DFT results

a free-standing (101) slab of polar orthorhombic (Pca21) ZrO2 with 8 cation layers (polar axis c, with 3 HF taken up on each face per 37 Å² cell) was studied in one-shot HSE06 on r2SCAN+rVV10 orbitals and geometries (remark: not checked against measurements; it may have no barrier to the lower form; sensitive to the arrangement of H; only metastable), where its change in ionization potential relative to the bare film (from the bulk VBM, averaged over both surfaces) equals 0.08 eV.